crystal; symmetry; case; method; remark; result
amorphous Ga-Zn mixed oxide with a molar Ga-to-Zn ratio of 1:1; -; "O atom (bonded to 2 Ga and 1 Zn; 2.80 Å from the defect) at an O vacancy holding two H (charge 0; as two H on metals; the missing O was bonded to 1 Ga and 2 Zn; nearest metals Ga at 1.8 Å, Zn at 2.0 Å, Zn at 2.1 Å, Zn at 2.8 Å and Zn at 3.7 Å)"; LAK on r²SCAN geometries; "such values missed their lab check; a learned potential made the glass"; C_Q (e²qQ/h) of ¹⁷O 4.13 MHz
SiO2(101) surface (α-cristobalite) bearing 4.9 OH/nm² as single silanols; -; "reaction O-Ge(OMe)3* + Sb(SiMe3)3 → O-Ge(OMe)2(Sb(SiMe3)2)* + SiMe3(OMe) (ligand swap with a co-reactant; following O-H* + Ge(OMe)4 → O-Ge(OMe)3* + MeOH; the grafted Ge is bonded to one O of the surface), 1.63 nm² cell"; HSE06-D3(BJ)//r²SCAN+rVV10; not checked against measurements; "energy barrier measured from the adsorbed state 0.91 eV; energy of the transition state above the separated reactants 0.01 eV; energy barrier of the reverse surface reaction, from adsorbed products 1.85 eV; overall energy barrier including desorption (largest rise from any state to a later one) 0.91 eV"
ScF3(100) at its fivefold site; -; reaction ScI2* + F* → Sc vacancy + ScFI2(g) at a top Sc atom (originally bonded to 5 F), 1.62 nm² cell; ωB97M-V//r²SCAN+rVV10; "not checked against measurements; a state may be metastable; includes a rearrangement of the surface; the vacancy's form may be peculiar to r2SCAN+rVV10"; ΔE_des of the etch product 5.82 eV
near-interface N vacancy complexed with 2 F atoms at Al2O3/Al0.25Ga0.75N(0001); -; 1.5 Å into the Al0.25Ga0.75N from interface 1, the Ga face, (0001), of Al0.25Ga0.75N against Al2O3; HISS; "one site in one model; the defect moves or rebonds away from this site; includes a wider rearrangement of the stack; not checked against measurements"; "passivation energy ΔE_pass w.r.t. molecular F2 at E_F − E_VBM = E_g/2 in Al0.25Ga0.75N (< 0 if exothermic) -7.44 eV; passivation reaction energy (negative if exothermic) from 2 HF, releasing H2 (Fermi level at mid-gap of Al0.25Ga0.75N) -1.36 eV"
amorphous In-Ga mixed oxide with a molar In-to-Ga ratio of 2:1; -; In atom (bonded to 6 O at 2.06 to 2.42 Å), defect-free, quenched sample 4; HSE06 on r²SCAN geometries; "such values missed their lab check, which had only other elements; a learned potential made the glass; the sign means little, as η is near 1"; ¹¹⁵In quadrupolar coupling constant C_Q -259 MHz
polar orthorhombic (Pca21) HfO2 with Sn on 6.25% of the cation sites; -; (001) film at 0% biaxial strain, one quasi-random Hf30Sn2O64 cell, single domain, axis 1 the long one and 3 along the polarization as counted from fluorite; LDA; not checked against measurements; "elastic constant C11 411 GPa; elastic constant C22 414 GPa; elastic constant C33 399 GPa; elastic constant C23 137 GPa; elastic constant C13 125 GPa; elastic constant C12 165 GPa"
uncoated rutile-phase TiO2(110); -; ordered monolayer of the phosphonic acid C11H26NO3P (R-PO(OH)2 → RPO3H* + H*, R = 11-aminoundecyl, H* on a surface anion); optB88-vdW on rev-vdW-DF2 geometries; "not checked against measurements; sensitive to the slab's thickness; a small difference, which magnifies errors; at one density or more, not every molecule is bonded to the surface; at one density or more, protons moved, so the layer isn't quite the equation's product"; ΔE per added molecule (3.49 → 5.23 molecules/nm², ΔE < 0 favorable) -2.4 eV
decomposition of SiClCH3* into SiCH3* and Cl* over Ni/Si-terminated NiSi(010) (lattice constants ordered b < a < c); -; -; rev-vdW-DF2; "this method missed its lab check; the surface itself rearranges; the barrier may be too low, as DFT didn't follow the whole path"; forward activation barrier from the adsorbed reactant 0.41 eV
amorphous In-Ga-Zn-O (In:Ga:Zn = 1:1:2); -; O atom (bonded to 1 In and 3 Zn at 1.93 to 2.14 Å), defect-free, quenched sample 7; r2SCAN; "such values missed their lab check; a learned potential made the glass"; "C_Q (e²qQ/h) of ¹⁷O 3.22 MHz; electric field gradient asymmetry parameter 0.62"
Re substituted at the Hf position in non-crystalline Hf41Si11N48; -; mean over sites; PBEsol on r²SCAN geometries; "not checked against measurements; a learned potential made the glass"; formation energy of the substitutional atom, bulk Re and Hf references 3.85 eV
Al(CH3)Br/D0_23-ZrAl3(110) (Al-terminated); -; -; rev-vdW-DF2; this method missed its lab check; ΔE_form (ref. Al(s), HBr(g), CH4(g), H2(g)) -1.69 eV
amorphous In-Ga-Zn oxide (In:Ga:Zn = 1:1:4); -; "O atom (bonded to 4 Zn; 2.82 Å from the defect) at an O vacancy (charge 0; the missing O was bonded to 1 In, 1 Ga and 2 Zn; nearest metals Ga at 1.6 Å, Zn at 1.7 Å, In at 2.1 Å, Zn at 2.6 Å and Ga at 3.3 Å)"; HSE06 on r²SCAN geometries; "such values missed their lab check; a learned potential made the glass"; C_Q (e²qQ/h) of ¹⁷O 2.85 MHz
amorphous Ga2O3; -; "Ga atom (bonded to 4 O; 3.31 Å from the defect) at an O vacancy (charge +2; the missing O was bonded to 3 Ga; nearest metals Ga at 2.3 Å, Ga at 2.3 Å, Ga at 2.5 Å, Ga at 3.1 Å and Ga at 3.1 Å)"; r2SCAN; "not checked against measurements; a learned potential made the glass; without the cell's charged background, about 0.2 eV higher per unit of positive charge; with the core hole its sign may differ"; "initial-state Ga 1s core-level binding energy shift relative to the Ga average in the defect-free film 0.50 eV; initial-state Ga 1s core-level binding energy shift relative to the same atom in the defect-free structure 0.47 eV"
a-InGaZnO4; -; reaction Zn-O + HCl → Zn-Cl + H-O of one molecule with one Zn-O bond, at one 2.05 Å bond picked for a low transition state, with the attacked Zn bonded to 4 O, and the leaving O to 2 Ga and 2 Zn at angles of 99°, 113° and 126° to the bond, in the product; r²SCAN+rVV10; "a learned potential made the glass; other bonds change too; the molecule falls apart with no barrier"; "net atomic charge on the attacked Zn (Bader) 1.27 e; Bader charge of the leaving oxygen -1.31 e; Bader charge of the chlorine from the molecule -0.65 e; Bader effective charge of the H atom that undergoes transfer 0.61 e"
Pt(111)/Pca2_1-Hf0.5Zr0.5O2(111)/Pt(111) junction in short circuit; -; 6 cation planes thick, ordered alloy, fcc Pt strained to fit the film, abrupt single-domain model, polarization counted from cubic fluorite, with 1 O removed for each outermost cation at its top interface; PBEsol on r²SCAN+rVV10 geometries; "not checked against measurements; an electrode reconstructed; such voltages were far off in lab checks, mostly with the wrong sign"; (φ_n^top − φ_n^bottom)/e at zero displacement field -0.82 V
bixbyite In2O3; Ia-3, cubic; hydrogen at an interstitial site paired with an oxygen interstitial, net spin 0 μB at charge +1 and 1 μB at charge 0, in a metastable form at charge +1; HSE06; "a lower electronic state was found; one charge is never the lowest (negative U); one vibration describes it poorly; such values missed their lab check"; "Huang-Rhys parameter for charge state +1, from the relaxed geometry of charge state 0 58; accepting-mode phonon energy ħΩ for charge state +1, along the +1/0 configuration coordinate 42 meV; accepting-mode phonon energy ħΩ for charge state 0, along the +1/0 configuration coordinate 31 meV"